1. SrDy3Si4 [P21/m], element: Si, temperature: 1200, vacancies: 2: PET-OMat, by classical dynamics (remark: perhaps an upper limit) log10 of the Si tracer diffusion coefficient (or its upper bound) at 1200 K with 2% Si vacancies, from MD with a universal interatomic potential -8.05 cm²/s